First-principles data

[r²SCAN+rVV10] ZnF2(110) surface, ligand transfer F* + AlCl2(CH3) → Cl* + AlFCl(CH3), which hands Cl to a top Zn atom (originally bonded to 5 F), in-plane supercell area: 1.65 nm2 (remark: not checked against measurements): ΔE of the deepest bound state found vs. the separated reactants = -3.39 eV, reaction energy from the most strongly bound state found to the separated products = 2.89 eV